[PET-OMat-S (machine-learned potential)] rhombohedral SnGeSSe (R3m), +3% biaxial strain in the (0001) plane: volume = 25.1 A^3/atom